Calculated properties

r2SCAN predicts that Mn5Al8 (I-43m) has a slope of ln(magnetic moment) vs. ln(volume) of 1.04 and a bulk modulus −V(∂P/∂V) of 104 GPa.
r2SCAN predicts that BaAg2VSeS3 (P1) has a slope of ln(magnetic moment) vs. ln(volume) of -0.36 and a bulk modulus −V(∂P/∂V) of 35.6 GPa.
r2SCAN predicts that HoCo4B (P6/mmm) (remark: 4f moments left out) has a slope of ln(magnetic moment) vs. ln(volume) of 1.19 and a bulk modulus −V(∂P/∂V) of 170 GPa.
r2SCAN gives CeFe4B4 (P42/n) a slope of ln(magnetic moment) vs. ln(volume) of 5.13 and a bulk modulus −V(∂P/∂V) of 135 GPa.
r2SCAN gives Sc3Fe7B2 (R-3m) a slope of ln(magnetic moment) vs. ln(volume) of 1.10 and a bulk modulus −V(∂P/∂V) of 144 GPa.
r2SCAN predicts that MnTi3S6 (P-31c) has a slope of ln(magnetic moment) vs. ln(volume) of 1.68 and a bulk modulus −V(∂P/∂V) of 54.5 GPa.
r2SCAN gives Ag7ScF12 (R-3) a slope of ln(magnetic moment) vs. ln(volume) of 0.00 and a bulk modulus −V(∂P/∂V) of 52.8 GPa.
r2SCAN predicts that RhPt5 (P4/mmm) has a slope of ln(magnetic moment) vs. ln(volume) of 4.83 and a bulk modulus −V(∂P/∂V) of 261 GPa.
r2SCAN predicts that Ba4SrPt (Cmcm) has a slope of ln(magnetic moment) vs. ln(volume) of -0.33 and a bulk modulus −V(∂P/∂V) of 13.0 GPa.
r2SCAN predicts that Sr2Mn2CuAs2O2 (I-4m2) has a slope of ln(magnetic moment) vs. ln(volume) of 0.25 and a bulk modulus −V(∂P/∂V) of 75.1 GPa.
r2SCAN predicts that Tb2CoGe2 (C2/m) (remark: 4f moments left out) has a slope of ln(magnetic moment) vs. ln(volume) of 3.32 and a bulk modulus −V(∂P/∂V) of 88.9 GPa.
r2SCAN gives Zr2TiZn (P4/mmm) a slope of ln(magnetic moment) vs. ln(volume) of 2.99 and a bulk modulus −V(∂P/∂V) of 96.0 GPa.
r2SCAN gives Fe2Ir3Zn (P4/mmm) a slope of ln(magnetic moment) vs. ln(volume) of 0.38 and a bulk modulus −V(∂P/∂V) of 242 GPa.
r2SCAN predicts that ScVSi (P4/nmm) has a slope of ln(magnetic moment) vs. ln(volume) of 0.27 and a bulk modulus −V(∂P/∂V) of 123 GPa.
r2SCAN predicts that InIrO4 (P21/c) has a slope of ln(magnetic moment) vs. ln(volume) of 1.39 and a bulk modulus −V(∂P/∂V) of 199 GPa.
r2SCAN+U gives yttrium nickelate (R-3c) a slope of ln(magnetic moment) vs. ln(volume) of 1.30 and a bulk modulus −V(∂P/∂V) of 189 GPa.
r2SCAN gives Sc3MgN (P21/m) a slope of ln(magnetic moment) vs. ln(volume) of 0.47 and a bulk modulus −V(∂P/∂V) of 71.7 GPa.
r2SCAN predicts that MnIr2Al4 (R-3m) has a slope of ln(magnetic moment) vs. ln(volume) of 0.73 and a bulk modulus −V(∂P/∂V) of 168 GPa.
r2SCAN gives SrCa2Ga (Cmcm) a slope of ln(magnetic moment) vs. ln(volume) of -0.83 and a bulk modulus −V(∂P/∂V) of 22.1 GPa.
r2SCAN predicts that MnTiNbSe4 (P1) has a slope of ln(magnetic moment) vs. ln(volume) of 0.74 and a bulk modulus −V(∂P/∂V) of 64.1 GPa.
r2SCAN predicts that Ba5Au2 (C2/c) has a slope of ln(magnetic moment) vs. ln(volume) of 0.76 and a bulk modulus −V(∂P/∂V) of 13.3 GPa.
r2SCAN gives Ti2NiB2 (Cmmm) a slope of ln(magnetic moment) vs. ln(volume) of 8.86 and a bulk modulus −V(∂P/∂V) of 212 GPa.
r2SCAN gives FeCo2Sn3 (Pmma) a slope of ln(magnetic moment) vs. ln(volume) of 2.18 and a bulk modulus −V(∂P/∂V) of 102 GPa.
r2SCAN predicts that Mo3S4 (P-1) has a slope of ln(magnetic moment) vs. ln(volume) of 4.48 and a bulk modulus −V(∂P/∂V) of 125 GPa.